Computed values

Compound; Symmetry; System; Method; Calculated energy band gap [eV]
Ti₂Zr₂N (titanium zirconium nitride); P4/mmm; -; HSE12; 0.00
TaPdTe3S; Cm; on the lattice of PtPdTe3S; HSE06+D3(BJ); 0.00
ZrAgGa2; P4/mmm; at 3 GPa; hybrid DFT (HSE06); 0.00
Ge2Sn4SiC; Amm2; -0.8% uniaxial strain along [100]; hybrid DFT (HSE06); 0.00
Ba2AgSb; R3m; -; SOGGA11-X; 2.10
AsCa₄ClSe₂; I4/mmm; -; DD-r²SCANH; 2.71
HgPbSe₂ (mercury lead selenide); Pmc2₁; -; HLE17; 1.63
CuCdScS₃ (copper cadmium scandium sulfide); Cm; same cell size and shape as CuCdGaS₃; hybrid DFT (HSE06); 2.56
LiZn2GaO4; I-42m; on the lattice of LiZn2AlO4; evGW0@PBEsol; 4.13
CaIrPd; Imma; -; hybrid DFT (HSE06); 0.00
AsIrTe; P2₁3; -; hybrid DFT (HSE06); 1.47
Pt2As; I4/mmm; -; hybrid DFT (HSE06); 0.00